DFT results

Formula; Space group; System; Theory; Result
MnCu6Ga; Amm2; Cd substituting for Ga, 1 in 4; r²SCAN; "average DOS within approximately ±0.4 eV of the Fermi level 0.329 states/eV per atom; M_tot per cell 0.099 Bohr magnetons; highest spin moment of any atom 4.085 Bohr magnetons"
NaP2SbS6; P21, no. 4; substitutional Ge impurity at the P site (Ge(P)) (site 1 of 2), 1/8 substitution; r²SCAN+D3(BJ)-ATM; "computed widest gap in the density of states around E_F 1.954 eV; computed electronic gap between occupied and empty levels 0.382 eV"
CsSnF3; Pnma, no. 62; (010) facet, film 6.8 angstroms in thickness; HSE06; computed E_gap 3.60 eV
scheelite-type CaMoO4; I41/a, no. 88; substitutional Co impurity at the Ca site (Co(Ca)), Co doping level: 25%; PBEsol; "M_tot per cell 3 Bohr magnetons; highest spin moment of any atom 2.476 Bohr magnetons"